Computed values

The band of the umbrella of SiH3 bonded to Si (one mode per cell) at the reacting site after the step SiH3CH3(g) → SiH3* + CH3* (at the two atoms of one dimer (bare Si and bare Si)) on (001) face of silicon (2×1 structure, rest of the surface covered with H) (2.4 nm² supercell) was studied in rev-vdW-DF2 (remark: not checked against measurements; the product may have lower forms), where its IR intensity per cell from the dynamic dipole normal to the surface equals 110 km/mol. Within RPBE//rev-vdW-DF2, the reaction N2H4* → 2 NH2* on Rh(211) precovered with 1.7 hfac per nm² (1.78 nm² cell, hfac: hexafluoroacetylacetonate) (remark: not checked against measurements; the layer rearranges into a higher form than its reference, and a lower one may exist; the layer has a lower arrangement that the search missed; the search may have missed a lower arrangement of the layer) is found to have a ΔE_r (each adsorbed species calculated separately) of -2.23 eV. the reaction MoH2Cp2* + O* → MoH2(cyclo[CCHCHCHCH])(Cp)* + OH* on Mo(321) precovered with 10.8 O per nm² (1.67 nm² surface supercell) was studied in harmonic transition-state theory on r²SCAN+rVV10//rev-vdW-DF2 (remark: the same calculation in rev-vdW-DF2 missed its lab check on clean surfaces' barriers; an adsorbate's ring lies on the surface, and has nearly left its metal; an adsorbed state may be short-lived; it may split as it lands; the barrier may be far too high, as the path may not begin at the reactant's lowest pose; may be too fast, as any rise to the separated fragments isn't counted), where its log10(k_f/s⁻¹) at 200 °C, per site at unit coverages equals -9.8, its log10(k_f/s⁻¹) at 300 °C, per site at unit coverages equals -5.8 and its log10(k_f/s⁻¹) at 400 °C, per site at unit coverages equals -2.9. Cl_O-C_O in monoclinic zirconium(IV) oxide (charge -2, spin 1/2, on the O site with 4 Zr at a mean 2.21 Å and the O site with 3 Zr at a mean 2.09 Å, about C1 symmetry, nucleus: Zr with 7 O at 2.02 to 2.31 Å, 3.27 Å from the atom with the most spin) was studied in DFT-HSE06 (remark: hardly checked against measurements for such a metal; much of the isotropic part may be the PAW potential's error; the isotropic part is numerically unsure by about 3 MHz; the orbital term is left out, and may be large; the isotropic part lacks core polarization), where its smallest-magnitude principal value of the ⁹¹Zr hyperfine tensor equals 3.23 MHz, its ⁹¹Zr principal hyperfine coupling constant of intermediate magnitude equals 4.63 MHz and its zirconium-91 principal hyperfine coupling (largest in magnitude) equals 5.65 MHz. An O atom (bonded to 2 In and 2 Zn; 2.72 Å from the defect) at interstitial H (charge -1; as H on metal; nearest metals Zn at 1.9 Å, In at 2.0 Å, Zn at 2.1 Å, Zn at 2.8 Å and In at 3.3 Å) in indium zinc oxide (amorphous, 2 In per 1 Zn) was studied in DFT-r2SCAN (remark: such values missed their lab check; a learned potential made the glass; usually not the lowest form at this charge; the sign means little, as η is near 1), where its ¹⁷O C_Q equals 2.42 MHz and its electric field gradient asymmetry parameter equals 0.92. A Ga atom (bonded to 5 O; 3.67 Å from the defect) at an O vacancy (charge 0; the missing O was bonded to 3 Ga; nearest metals Ga at 1.4 Å, Ga at 1.6 Å, Ga at 2.3 Å, Ga at 3.1 Å and Ga at 3.6 Å) in am-Ga2O3 was studied in HSE06 on r²SCAN geometries (remark: such values missed their lab check; a learned potential made the glass), where its ⁷¹Ga quadrupolar coupling constant C_Q equals 9.5 MHz. A Ga atom (bonded to 4 O; 3.88 Å from the defect) at interstitial H (charge -1; as a hydroxyl; nearest metals Zn at 2.4 Å, In at 2.6 Å, In at 2.7 Å, In at 3.0 Å and In at 3.3 Å) in non-crystalline In–Ga–Zn oxide with [In]:[Ga]:[Zn] = 4:1:1 was studied in HSE06 on r²SCAN geometries (remark: such values missed their lab check; a learned potential made the glass; metals trap two of the electrons, and in HSE06 such forms are almost never as stable as charge +1; includes a lasting rearrangement of the glass), where its ⁷¹Ga quadrupolar coupling constant C_Q equals 37.2 MHz. Within DFT-PBEsol, orthorhombic antipolar Hf0.5Zr0.5O2 (space group No. 61, Pbca) containing gallium on 6.25% and phosphorus on 6.25% of its cation sites (unstressed, disorder represented by a single Hf14Zr14Ga2P2O64 quasirandom cell) (remark: not checked against measurements) is found to have a calculated band gap (counting any defect levels) of 3.41 eV.